At the r²SCAN level, Ba8Pd11 (R-3m) shows a density of 7.46 g/cm³, a decomposition energy (negative if stable) of 133 meV per atom, a cohesive energy of 3.71 eV/atom and a N(EF) of 0.32 per eV per atom.

At the r2SCAN+rVV10 level, LiAgZnSnTe4 (I-4) shows a magnetization M of 0.00 μ_B/atom.

At the r²SCAN level, Sc2BiSe (R-3m) shows a density of 6.66 g/cm³, a decomposition energy (negative if stable) of 53 meV per atom, a cohesive energy of 4.51 eV/atom and a N(EF) of 0.52 per eV per atom.

According to r²SCAN, half-Heusler TaCoSn (F-43m) has a formation energy from the elements of -0.25 eV/atom.

According to HSE, Ag2Te3O8 (P-1) has a computed smallest direct gap of 2.78 eV and a bandgap calculated with spin–orbit coupling (SOC) of 2.75 eV.

At the r²SCAN level, Pt5Ga3 (Pbam) shows a bulk modulus B of 202 GPa.

According to r²SCAN, InAl4N5(102) surface (P21) has an E_surf of 2.15 J/m2.

At the r2SCAN+rVV10 level, the (001) surface of InHf3S6 (C2/m) shows an E_surf of 0.18 J/m2.

At the r²SCAN level, Al35O3N33 (P3m1) shows a mean atomic volume of 10.5 Å^3/atom.

According to r2SCAN+U, at the ground state's structure, La2SiO5 (P21/c) has an estimated depth of the Ce³⁺ 5d level below the conduction band edge of 0.50 eV.

According to r²SCAN, Li2Rh2ZnAl2Si (P-4m2) has a formation energy from the elements of -0.62 eV/atom.

According to r²SCAN, KSbF6 (Ia-3) has a mean atomic volume of 16.4 Å^3/atom.